Calculations on HoSCl (space group Pmmn) (+1.5% axial strain in the [001] direction) with rev-vdW-DF2 yield a longest Ho–X distance (X = first-shell neighbor) of 2.739 Å and a mean transverse normal strain of -0.161 %.